Calculated properties

According to r²SCAN, a ZrPd2Pt5(001) slab in I4/mmm (top layer Pd, then Pd and, on the other side, top layer 2 Pt, then ZrPt) has an averaged surface energy E_surf of 1.79 J/m² and a mean tensile surface stress averaged over in-plane directions of 2.0 N/m. According to r²SCAN, a CaNiAs(0001) slab in P-6m2 (top layer Ca, then NiAs and, on the other side, top layer NiAs, then Ca) has an averaged surface energy E_surf of 1.37 J/m² and a mean tensile surface stress averaged over in-plane directions of -0.2 N/m. According to r²SCAN, a gamma-germanium(IV) nitride(111) slab (top layer Ge, then Ge and 4 N and, on the other side, top layer Ge, then 4 N) has an averaged surface energy E_surf of 2.66 J/m² and a mean tensile surface stress averaged over in-plane directions of -1.6 N/m. According to r²SCAN, an YPd2Si2(001) slab in I4/mmm (top layer Y, then Si and, on the other side, top layer Si, then 2 Pd) has an averaged surface energy E_surf of 1.78 J/m² and a mean tensile surface stress averaged over in-plane directions of 0.3 N/m.